Computed values

Compound; Symmetry; Case; Method; Remark; Result
alpha-quartz SiO2; #154; v_Si–P_Si center, net spin 1 μB at charge -2 and 0 μB at charge -3, in a metastable form at charge -3; HISS; "one charge is never the lowest (negative U); an unsure charge correction; one vibration describes it poorly; such values missed their lab check"; "Huang–Rhys factor in charge state -2, starting from the geometry of charge state -3 60; 1D effective phonon energy ħΩ, charge -2, -2/-3 CCD 21 meV; Huang–Rhys factor in charge state -3, starting from the geometry of charge state -2 84; 1D effective phonon energy ħΩ, charge -3, -2/-3 CCD 20 meV; photoluminescence linewidth at 0 K for recombination of a conduction-band electron with the defect in charge state -2 0.64 eV; emission FWHM at 0 K for hole capture in charge state -3 0.50 eV"
wurtzite AlN; #186; C_Al center, net spin 1 μB at charge +2 and 0 μB at charge +1; HSE06 hybrid DFT; "one vibration describes it poorly; from an extrapolated curve; such values missed their lab check"; Huang–Rhys factor in charge state +2, starting from the geometry of charge state +1 47